First-principles data

According to optB88-vdW, Hf3Te2 (I4/mmm) has a density of states N(E) averaged over approximately EF ± 0.4 eV of 0.615 states/eV per atom.

According to SOGGA, BaAu3Ge (P4/nmm) has a density of states N(E) averaged over approximately EF ± 0.4 eV of 0.377 states/eV per atom.